| crystal | symmetry | case | functional | result |
|---|---|---|---|---|
| Ti3MoRu2 | P4/mmm | - | SevenNet-0 (machine-learned potential) | V/N 15.1 Å³/atom |
| trigonal In3NPSb | #156 | - | PBEsol | min. optical phonon freq. at Γ (imag. as negative) 29.88 cm-1; phonon-limited basal-plane resistivity at 300 K 76.97 uOhm cm; electronic mean free path at T = 300 K 6.523 nm |
| CoPtSe4 | P2/m | +1.5% uniaxial strain along [010] | r²SCAN+rVV10 | a 4.992 Å; cell length b 3.676 Å; c 6.267 Å; density 8.229 g/cc; average nearest-neighbor distance 2.400 Å; shortest Co–neighbor distance in the first coordination shell 2.370 Å |
| cubic C6Li2N6RuZn | #225 | - | HSE06 | formation energy 0.05 eV/atom |
| hexagonal AlCZr2 | #194 | on the lattice of Ta2AlC | LDA | electronic density of states near the Fermi level (within about 0.2 eV) 0.733 states/eV per atom |
| trigonal ordered In0.5Ga0.5As0.75Sb0.25 | #156 | at 0.5 GPa | r2SCAN | relative change in volume ΔV/V0 -0.856 % |
| monoclinic ordered Zn0.75Hg0.25S0.5Se0.5 | #5 | - | HSE06 | computed electronic band gap 1.94 eV |
| Ti6O | P-31m | +1% uniaxial strain along [11-20] | CHGNet 0.3.0 (machine-learned potential) | strain energy Es 0.238 meV atom⁻¹; axial stress under uniaxial loading (tensile positive) 0.293 GPa |